| Crystal | Space group | System | Method | Remark | Result |
|---|---|---|---|---|---|
| Hf2TaSe6 | - | neutral Ta antisite on the Hf site (Ta_Hf) in a sheet, 36-atom cell, from the pure elements | PBEsol | - | E_form 1.48 eV |
| SrPdAgAs2 | P4/nmm | (100) facet, 6.6 Å film | MS-B86bl | doubtful: it includes the strain energy of another functional's geometry | specific surface energy 0.81 J/m² |